{"formula": "MnVF8", "sg": "C2/m", "xc": "r2SCAN+U", "enthalpy of formation [eV/atom]": -2.69}